DFT results

| Formula | Case | Theory | Remark | Result |
|---|---|---|---|---|
| planar-constrained hexagonal h-AlN with 4.17% of the cations replaced by B | zero external stress, random alloy modelled by one Al₄₆B₂N₄₈ SQS | r2SCAN+rVV10 | not checked against measurements | energy above the wurtzite phase 255.7 meV per formula unit |
| amorphous SiO2 with 4.1 OH per nm² | reaction O-H* + Ru(tmm)(CO)3 → O-Ru(CO)3(tmm·H)* (Ru(tmm)(CO)3 = tricarbonyl(trimethylenemethane)ruthenium) at a full inhibitor layer of butanoic acid (bound by nPrCOOH + OH* → C4H7O2* + H2O; 3.4 per nm²), less one molecule per cell,, 1.45 nm² cell, gas at 10 Pa | transition-state theory on HSE06-D3(BJ)//r2SCAN+rVV10 | not checked against measurements; an unconfirmed saddle; one patch of a glass that a learned potential made; the slab has a lower form; with estimated vibrations | Arrhenius activation energy for reaction from the adsorbed state (250 °C) 0.96 eV; log10[k(250 °C)/s⁻¹] for the adsorbed precursor state reacting 2.9; log10 of the rate constant of the reverse reaction in s⁻¹ at 250 °C 3.4; log10(r_fwd / s⁻¹) per site at 250 °C, reverse reaction neglected -5.6 |
| low-density non-crystalline InGaZnO₄ (mass density 4.75 g/cm³) | O atom (neighbours Ga at 1.82 Å (which has 4 O), Zn at 1.92 Å (4 O), In at 2.05 Å (5 O)), pristine, quenched model 3 | r2SCAN meta-GGA | not checked against measurements; a learned potential made the glass | initial-state O 1s binding energy relative to the average for oxygen in the defect-free film -0.14 eV |
| a-InGaZnO (In:Ga:Zn = 1:1:4) | Ga atom (neighbours O at 1.83, 1.86 and 1.92 Å; H at 1.56 Å; nearest metal Zn at 2.85 Å; 1.56 Å from the defect) at interstitial H (charge -1; as H on metal; nearest metals Ga at 1.6 Å, Zn at 2.6 Å, Zn at 2.9 Å, Zn at 3.0 Å and Zn at 3.0 Å) | r2SCAN ΔSCF | not checked against measurements; a learned potential made the glass; usually not the lowest form at this charge; without the cell's charged background, about 0.2 eV higher per unit of positive charge | ΔE_B(Ga 2p) with respect to the pristine-film Ga average -0.07 eV |